r2SCAN+rVV10 run on bare W(110), band of the in-plane vibration of H bonded to three W (the lower in wavenumber of 2 such; 2 modes per cell) at the reacting site after the step aniline → NHPh* + H* (aniline dissociates at a bond to H), 1.1 nm² cell (remark: the product may have lower forms) finished: share of the named motion in the band = 42 %
GGA-PBEsol run on individual gold atom adsorbed on Si(111) whose outermost atoms are each terminated by one chlorine atom (remark: the same calculation in r2SCAN+rVV10 missed its lab check on barriers; the adatom is metastable, as it's lower once it enters or rearranges the surface) finished: hopping diffusion barrier in the easiest direction = 0.310 eV
RPBE//r2SCAN+rVV10 run on bare NiO(100), etch step SOCl2(g) → Cl (on 1 Ni) + SOCl (on 2 Ni and 1 O), with the surface's Ni-O parted (SOCl2 breaking its S-Cl bond), 1.38 nm² cell (remark: not checked against measurements; no Hubbard U; the path starts from an adduct; the saddle covers only a later part of the step; the saddle may be that of another motion) finished: activation barrier (from the start of the path) = 0.43 eV, transition-state energy (relative to the separated reactants) = -0.29 eV
r2SCAN on r2SCAN+rVV10 geometries run on bare Al(111), C atom (bonded to 3 H and C; one of 2 alike) of intact adsorbed AlMe2(OiPr), coverage 0.91 per nm² finished: Bader charge of C (ground state) = -0.03 e, range of the initial-state C 1s shifts over the like atoms (highest less lowest) = 0.06 eV
r²SCAN run on Sn diffusion along the coincidence interface of Cu(111) with bcc Ta(110), matched at 14:10 surface cells, rotated by 10.2°, Ta strained by 3.1% and -2.7% (remark: this method missed its lab check; an idealized interface) finished: energy of the substitutional Sn above the most stable state of Sn there = 0.00 eV, energy of the pair of substitutional Sn and a vacancy on Cu sites above the most stable state of Sn there = 0.28 eV
r2SCAN-D4//ωB97X-D3(BJ) run on the gas-phase dissociative ionization e⁻ + AsMe2(NEt2) → AsMe(NEt2)⁺ + CH3 + 2 e⁻ (remark: not checked against measurements) finished: thermochemical threshold energy at 0 K = 8.53 eV
HSE06 on r2SCAN geometries run on amorphous In-Ga-Zn oxide (In:Ga:Zn = 5:1:3), O atom (bonded to 2 In and 1 Zn; 3.22 Å from the defect) at an O vacancy (charge 0; the missing O was bonded to 2 In and 2 Zn; nearest metals Zn at 1.5 Å, In at 1.9 Å, In at 2.0 Å, Zn at 2.9 Å and Zn at 3.5 Å) (remark: such values missed their lab check; a learned potential made the glass; the structure isn't a minimum in HSE06) finished: quadrupole coupling C_Q of ¹⁷O = 5.38 MHz
HSE run on Al vacancy near the interface of pseudomorphic Al0.25Ga0.75N on GaN(0001), d = 1.6 Å from interface 1 into Al0.25Ga0.75N, the Ga face (0001) of GaN against Al0.25Ga0.75N, 4-fold N coordination (remark: one site in one model; this method missed its lab check) finished: effective correlation energy U (charge -1) = 0.36 eV, effective correlation energy U (charge -2) = 0.33 eV
LAK on r2SCAN geometries run on non-crystalline In-Ga oxide of metal composition In:Ga = 2:1, O atom (bonded to 2 In and 1 Ga at 1.86 to 2.28 Å), defect-free, melt-quenched sample 5 (remark: such values missed their lab check; a learned potential made the glass) finished: quadrupole coupling C_Q of ¹⁷O = 4.30 MHz
LAK on r2SCAN geometries run on non-crystalline In-Ga oxide of metal composition In:Ga = 3:1, O atom (bonded to 4 In; 3.55 Å from the defect) (the lower in coupling of 2 such) at interstitial H (charge +1; as a hydroxyl; nearest metals In at 2.4 Å, In at 2.4 Å, In at 2.8 Å, In at 2.9 Å and In at 2.9 Å) (remark: such values missed their lab check; a learned potential made the glass) finished: quadrupole coupling C_Q of ¹⁷O = -1.65 MHz
rev-vdW-DF2 run on a 4-atom In cluster on bare rutile TiO2(110), lowest form found, unreacted with the surface (remark: the same calculation in r2SCAN+rVV10 missed its lab check; a larger cell may hold a lower, longer shape; depends on the slab's thickness) finished: binding energy per atom against isolated adatoms (positive if bound) = -0.42 eV, binding energy per atom against free atoms (positive if bound) = 2.26 eV
r2SCAN-D4//ωB97X-D3(BJ) run on the gas-phase dissociation CoCp(CO)(CNMe) → CoCp(CO) + CNMe, CNMe: methyl isocyanide (remark: not checked against measurements; the double hybrid and the other functionals disagree) finished: bond dissociation energy at 0 K = 1.89 eV
GGA-PBEsol run on diffusion of the pair of substitutional Al and a vacancy on Si sites along the (110) twin boundary in MnP-type NiSi (remark: not checked against measurements) finished: migration barrier (along [001]) = 1.83 eV, migration barrier (along [1-10]) = 1.83 eV, migration barrier in the easiest direction minus the bulk's = 0.30 eV, migration barrier in the easiest direction minus the bulk's, plus the segregation energy = -0.69 eV
ωB97X-D3(BJ) run on metathesis reaction MoCl4 + GeH4 → MoHCl3 + GeH3Cl in the gas phase finished: Mo-H distance (new bond in the first product) = 1.65 Å, Mo-H Mayer bond order (new bond in the first product) = 0.98, Hirshfeld charge on the Mo in the first product = 0.57 e, Ge-Cl distance (new bond in the second product) = 2.15 Å, Ge-Cl Mayer bond order (new bond in the second product) = 1.01, Hirshfeld charge on the Ge in the second product = 0.33 e
HSE06 ΔSCF on r2SCAN+rVV10 geometries run on clean amorphous Al2O3, surface Al atom (bonded to 5 O; 2.5 Å below the adsorbate-free surface's top heavy atom) beside reacted InMe3 (split into C2H6In (on O) and CH3 (on Al)), coverage = 0.90/nm2 (remark: its lab check passed, but had no case like this; one small patch, and a learned potential made the glass; its calibration, in a metal, may not carry over; other products may be lower) finished: core-level Al 2p3/2 binding energy (from the vacuum level of the adsorbate-free surface, calibrated to one measured line) = 80.51 eV
HSE run on wurtzite aluminium nitride (space group P63mc), Li_Al–Ga_Al pair, charge 0, spin 1, about Cs symmetry, nucleus: N with 2 Al at 1.89 Å, 1 Ga at 1.93 Å and 1 Li at 2.27 Å, 3.46 Å from the atom with the most spin finished: principal ¹⁴N hyperfine value (smallest in size) = -5.38 MHz, principal ¹⁴N hyperfine value (middle in size) = -6.12 MHz, principal ¹⁴N hyperfine value (largest in size) = 45.4 MHz, core-polarization part of the isotropic ¹⁴N hyperfine coupling = -17.1 MHz
ωB97M-V/C-PCM//B3LYP-D4 run on hydrolytic cleavage of the germanium–silicon bond of the SiGe model compound Ge(SiH3)(OH)2-SiH3 by H2O in an aqueous medium, microsolvated by 6 additional waters, in pure water, direct adduct-free channel (remark: this method missed its lab check; in ωB97M-V/SMD it lies below a neighboring minimum, so is no barrier from that side) finished: Gibbs energy of the second transition state relative to the separated reactants (2 H transfers, 25 °C) = 147.6 kJ/mol
r2SCAN-D4/SMD//B3LYP-D4 run on aqueous oxidation of the Si-Si bond of SiF-Si across the dimer of a nine-atom cage cut from Si(100) and capped with H (a cluster model of silicon) by HO2⁻, stepwise oxidative pathway, 1 M etchant, 3 added explicit waters (remark: this method missed its lab check; rough, as its top isn't a saddle) finished: Gibbs energy barrier at 25 °C (largest rise from the reactants or any minimum reached first) = 26.3 kJ/mol, log10 of the Eyring rate per bond in s⁻¹ (25 °C, 1 mol/L of etchant) = 8.2
PBEsol on HSE06 geometries run on argutite (germanium(IV) oxide), Ir_Ge defect, charge 0, spin 1/2, about D2h symmetry, nucleus: Ge with 6 O at 1.88 to 1.91 Å, 3.44 Å from the atom with the most spin, mean of 4 alike (remark: the isotropic part lacks core polarization) finished: isotropic ⁷³Ge hyperfine coupling a = 1.31 MHz, axial ⁷³Ge hyperfine coupling b (A∥ = a + 2b) = -0.03 MHz
LAK on r2SCAN geometries run on amorphous oxide with a metal composition of In:Ga:Zn = 3:2:1, O atom (bonded to 2 In and 1 Zn; 3.47 Å from the defect) at interstitial H (charge -1; as a hydroxyl; nearest metals Ga at 2.3 Å, In at 2.3 Å, In at 2.6 Å, In at 2.9 Å and Ga at 2.9 Å) (remark: such values missed their lab check; a learned potential made the glass; it may ionize in a larger cell; metals trap two of the electrons, and in HSE06 such forms are almost never as stable as charge +1) finished: quadrupole coupling C_Q of ¹⁷O = 3.77 MHz
HSE run on c-boron nitride, Al_i defect, q = +1 (remark: from a small supercell, whose images affect the defect strongly) finished: on-site force constant of Al (softest direction) = 33.8 eV/Å², on-site force constant of Al (intermediate direction) = 36.8 eV/Å², on-site force constant of Al (stiffest direction) = 39.4 eV/Å²
LAK on r2SCAN geometries run on amorphous In-Ga-Zn oxide (In:Ga:Zn = 1:2:1), O atom (bonded to 2 Ga and 1 Zn at 1.88 to 1.95 Å), defect-free, quenched sample 7 (remark: such values missed their lab check; a learned potential made the glass) finished: quadrupole coupling C_Q of ¹⁷O = 5.24 MHz
r2SCAN molecular dynamics run on hafnium(IV) oxide, knocked-on oxygen atom, baddeleyite structure, monoclinic angle β = 99°, a < b < c, 0 K, cell size 192 atoms, knock-on atom 4-coordinated by hafnium, initial momentum tilted about 3° from [100] and 61° from one of its outward bond vectors, recoil axis offset 1.1 Å from the oxygen atom 2.8 Å ahead (remark: not checked against measurements) finished: energy stored in the relaxed damage (after a recoil of 42.8 eV) = 5.59 eV
PBEsol on r2SCAN geometries run on tetragonal Ru2Al3 (space group I4/mmm), Ca_Al defect, lowest-energy inequivalent site (remark: not checked against measurements) finished: solution energy (against bulk Ca and bulk Al) = 2.84 eV